Simulation summary

## CaCd2P2 in P-3m1, no. 164, under 1.5 GPa
PBE results
electron effective mass: 0.11 electron masses

## Pb2S3SeZn2 in P3m1, no. 156, in the Cd2Zn2S3Se lattice
AM05+U results
electron effective mass: 0.50 electron masses